Simulation summary

Task: estimate the r²SCAN + Boltzmann transport with a constant mean free path result for cubic CaIn (#221) (geometry optimized at the r²SCAN level) (remark: not checked against measurements; the lattice has imaginary phonons at 295 K in one or more functionals).
Answer: transverse orbital magnetoresistance Δρ/ρ (averaged over three axes, with field times mean free path at 100 T nm) 1.3 %, transverse orbital magnetoresistance Δρ/ρ (averaged over three axes, with field times mean free path at 1000 T nm) 26 %, longitudinal orbital magnetoresistance Δρ/ρ (averaged over three axes, with field times mean free path at 100 T nm) 0.11 % and longitudinal orbital magnetoresistance Δρ/ρ (averaged over three axes, with field times mean free path at 1000 T nm) 1.8 %

Task: estimate the r²SCAN on r²SCAN+rVV10 geometries result for one N2 molecule in a-HfSiO₄ (in the ring of 1 Hf, 5 Si and 6 O forming one cell's limiting constriction, whose centre lies 1.87 Å from the nearest atom of the undistorted network, shortest contact 2.42 Å for N···O) (remark: not checked against measurements; a learned potential made the glass).
Answer: barrier to permeation (highest point of the easiest path through the glass, relative to the free gas) 2.07 eV and barrier to diffusion (highest point of the easiest path through the glass, relative to the lowest site) 1.81 eV

Q: What does DFT-r2SCAN give for vacancy-mediated Mo diffusion in cubic Ir (iridium) (#225) (replacing iridium, with an iridium-site vacancy as its partner) (remark: this method missed its lab check on differences between solutes; a lower, disordered structure isn't counted)?
A: The activation energy of diffusion with equilibrium vacancies is 4.61 eV and the activation energy of diffusion at a fixed vacancy concentration is 2.95 eV.

Q: What does r²SCAN + spin-orbit coupling give for C15 HfNi₂ (geometry optimized at the r²SCAN level)?
A: The ballistic conductance per area (across the (001) plane) is 0.430 ×10¹⁵ S/m², the ballistic conductance per area (across the (110) plane) is 0.451 ×10¹⁵ S/m² and the ballistic conductance per area (across the (111) plane) is 0.466 ×10¹⁵ S/m².

Task: estimate the PBEsol (partly with r²SCAN force constants) + T-matrix and Boltzmann transport result for Sc at the Al position (ScAl) in 2H-aluminum nitride (defect charge q = 0, n_def = 1 × 10^20 cm^-3, orientation-averaged) (remark: the same calculation in r2SCAN missed its lab check).
Answer: reduction of the lattice thermal conductivity at 300 K 41 % and added thermal resistivity at 300 K 2.2 m K/kW

Task: estimate the RPBE on r²SCAN+rVV10 geometries result for Mn single atom + V_S(top) + V_S(bottom), nearest pair, in free-standing 1T-SnS₂ monolayer (remark: the same calculation in r2SCAN+rVV10 missed its lab check; a lower state that displaces an atom of the sheet isn't counted).
Answer: binding energy (at its deepest site, against the free atom, positive if bound) 3.18 eV and energy relative to an adatom on the pristine sheet (at its deepest site) -0.35 eV

Task: estimate the r²SCAN+rVV10 result for one CH4 molecule in organosilicate glass (SiCOH) with one methyl group to each Si (modelled as Si22C22O33H66) (at one cell's bottleneck, centred 1.76 Å from the nearest atom of the undisturbed glass, closest contact H to H 2.08 Å, at the transition state) (remark: the glass is a bond-switching model; the gas only turns or shifts at the saddle; a lower path may be missing; the top is approximate, as no saddle converged).
Answer: harmonic wavenumber of the guest with the glass held still (7th highest mode) 1340 cm-1, harmonic wavenumber of the guest with the glass held still (8th highest mode) 1320 cm-1, harmonic wavenumber of the guest with the glass held still (9th highest mode) 1310 cm-1, harmonic wavenumber of the guest with the glass held still (10th highest mode) 370 cm-1, harmonic wavenumber of the guest with the glass held still (11th highest mode) 320 cm-1 and harmonic wavenumber of the guest with the glass held still (12th highest mode) 230 cm-1

Q: What does r²SCAN+rVV10 give for La/Ta co-doped orthorhombic Pbcn Hf₀.₅Zr₀.₅O₂ with 3.12% La and 3.12% Ta on the cation sites (stress-free, Hf₁₅Zr₁₅LaTaO₆₄ SQS supercell, one configuration) (remark: not checked against measurements)?
A: The shortest edge of the pseudocubic cell is 4.979 Å, the middle edge of the pseudocubic cell is 5.205 Å and the longest edge of the pseudocubic cell is 5.673 Å.

Task: estimate the RPBE//r²SCAN+rVV10 result for the reaction Al* + 3 F* + 2 HCOOH(g) → Al vacancy + AlF(HCOO)2(g) + 2 HF(g) at a top Al atom (originally bonded to 5 F) on α-AlF₃(011̄2), 5c site (lateral cell area of 1.92 nm²) (remark: r2SCAN+rVV10 missed its lab check on which materials etch).
Answer: overall reaction energy per atom removed 3.35 eV

Task: estimate the RPBE on rescaled rev-vdW-DF2 geometries result for Mg in place of one Co atom 4.0 Å below the ferromagnetic Co(0001) surface (remark: the same calculation in rev-vdW-DF2 missed its lab check on pure metals).
Answer: substitution energy (Mg taken from solid Mg, Co returned to ferromagnetic solid Co) 0.74 eV

Task: estimate the DFT-r2SCAN result for an O atom (bonded to 4 Hf at 2.15 to 2.40 Å; 4.3 Å into the monoclinic HfO2(010) from the electrode's outer plane) in a stack of monoclinic HfO2(010) between TiN(001) electrodes with 3.7 more O per nm² (remark: one small model of the interface).
Answer: Bader charge of O (ground state) -1.39 e and gain of electrons on the atom with a core hole (in the bands within about 1 eV of the Fermi level) 0.00

Q: What does DD-r²SCAN give for As in an interstitial position (Asᵢ) in diamond cubic silicon (total magnetic moment 0 μB for q = +3 and 1 μB for q = +2) (remark: the same atoms are lower as another defect; it has rearranged away from the named sites; one charge is never the lowest (negative U); one vibration describes it poorly; such values missed their lab check)?
A: The Huang Rhys factor (charge +3, from the geometry of charge +2) is 34, the effective phonon energy (charge +3, along the +3/+2 configuration coordinate) is 28 meV, the Huang Rhys factor (charge +2, from the geometry of charge +3) is 2.6 and the effective phonon energy (charge +2, along the +3/+2 configuration coordinate) is 15 meV.

Task: estimate the DFT-HSE06 result for Sn at the Ga position next to a missing Zn atom (SnGa–VZn) in monoclinic InGaZnO₄ (IGZO) (#10) (Ga and Zn ordered in rows, charge 0, spin 1/2, about C1 symmetry, nucleus: Ga with 5 O at 1.86 to 2.18 Å, 4.46 Å from the atom with the most spin) (remark: this charge is never the stable one; the isotropic part lacks core polarization).
Answer: principal ⁶⁹Ga hyperfine value (smallest in size) -5.42 MHz, principal ⁶⁹Ga hyperfine value (middle in size) -6.44 MHz and principal ⁶⁹Ga hyperfine value (largest in size) -6.66 MHz

Task: estimate the ωB97M-V//ωB97X-D3(BJ) result for the gas-phase dissociative ionization e⁻ + CrO2(OH) → CrO(OH)⁺ + O + 2 e⁻ (remark: not checked against measurements; unsure, as CCSD(T) disagrees; the double hybrid and the other functionals disagree).
Answer: thermochemical threshold energy at 0 K 13.12 eV

Q: What does LDA on r²SCAN+rVV10 geometries give for a short-circuited Pt(111)/wurtzite Al₀.₆₇Sc₀.₃₃N(0001)/Pt(111) capacitor (8 cation planes thick, ordered alloy with zigzag chains of the rarer cation, fcc Pt strained to fit the film, abrupt single-domain model, with 1/3 H added for each outermost cation at its top interface, polarized away from the top interface) (remark: the same calculation in HSE06 missed its lab check)?
A: The electron barrier (interface that the polarization points away from) is 1.68 eV, the electron barrier (interface that the polarization points toward) is 1.80 eV, the hole barrier (interface that the polarization points away from) is 1.14 eV and the hole barrier (interface that the polarization points toward) is 1.02 eV.

Task: estimate the DFT-HSE06 result for Ca at the Dy position (CaDy) in cubic dysprosium oxide (site 8a, first coordination shell 6 × O, average site–O distance 2.28 Å) (remark: a lower state may be missing; a further charge may be stable; not checked against measurements).
Answer: lowest stable charge -1 e

Q: What does r²SCAN+rVV10 give for polar o-Hf₀.₅Zr₀.₅O₂ co-doped with cation-site Al (3.12%) and anion-site F (1.56%) (unstressed, one Zr₁₆Hf₁₅AlO₆₃F SQS, uniform polarization inversion, polar → tetragonal → reversed polar) (remark: this method missed its lab check; real films switch at far lower fields)?
A: The intrinsic coercive field from the path's steepest slope (forward) is 13.3 MV/cm and the intrinsic coercive field from the path's steepest slope (backward) is 15.7 MV/cm.

Q: What does r²SCAN+rVV10//rev-vdW-DF2 give for the Al(CH₃) adlayer on the Al-terminated RuAl(100) surface (simulation cell of 1.07 nm² in the surface plane) (remark: not checked against measurements; at best metastable in rev-vdW-DF2)?
A: The mean formation energy per adsorbate (11.2 per nm², against Al(s), CH4(g) and H2(g)) is 0.80 eV.

Q: What does HSE06 ΔSCF on r²SCAN+rVV10 geometries give for a C atom (in C5H9O2; bonded to 3 H and C; one of 3 alike) of reacted tBuCOOH (split into C5H9O2 (on Hf) and H (on O)) on amorphous HfO₂ with 6.7 OH groups/nm² (adsorbed at an areal density of 0.84/nm²) (remark: its lab check passed, but had no case like this; one small patch, and a learned potential made the glass; other products may be lower)?
A: The core-level C 1s binding energy (from the vacuum level of the adsorbate-free surface, calibrated to one measured line) is 289.98 eV.

Q: What does DFT-PBEsol give for Al-doped orthorhombic Pbcn HfO₂ with 6.25% of cation sites doped and charge-compensating O vacancies on 1.56% of O sites (film constrained in plane to the (001) net of the polar phase, biaxially strained by -2%, own lowest-energy orientation, alloy modeled by one Hf₃₀Al₂O₆₃ SQS) (remark: not checked against measurements)?
A: The shortest edge of the pseudocubic cell is 4.898 Å, the middle edge of the pseudocubic cell is 5.114 Å and the longest edge of the pseudocubic cell is 5.671 Å.

Task: estimate the r²SCAN+rVV10 result for AlN (wurtzite), O content 6.25% of anion sites, compensating cation vacancies 2.08% of cation sites (Al₄₇N₄₅O₃ supercell, zero stress).
Answer: mean Bader charge of Al 2.50 e, mean Bader charge of N -2.50 e and mean Bader charge of O -1.75 e

Q: What does ωB97M-V without VV10//ωB97X-D3(BJ) give for gaseous AsFBr2 (name: dibromofluoroarsine)?
A: The dipole moment is 1.77 D.

Q: What does rev-vdW-DF2//r²SCAN+rVV10 give for O₂ on clean In₀.₅Ga₀.₅As(110) (molecularly adsorbed at 0.69 per nm²) (remark: the same calculation in r2SCAN+rVV10 missed its lab check; the alloy is an ordered stand-in; a bond of the surface opens)?
A: The adsorption energy (negative if bound) is -1.24 eV.

Q: What does harmonic transition-state theory on RPBE//rev-vdW-DF2 give for the reaction CH3C(C)CHC(C)CH3* → CH3C(C)CH* + CH3CC* on Ru(0001) precovered with 9.8 O per nm² (1.02 nm² cell) (remark: the barrier may be too high, as the path starts above the reactants' lowest state)?
A: The log10 of the forward rate constant in s⁻¹ (200 °C) is -18.8, the log10 of the forward rate constant in s⁻¹ (300 °C) is -13.3, the log10 of the forward rate constant in s⁻¹ (400 °C) is -9.5 and the log10 of the backward rate constant in s⁻¹ (300 °C, per site at unit coverages) is -0.7.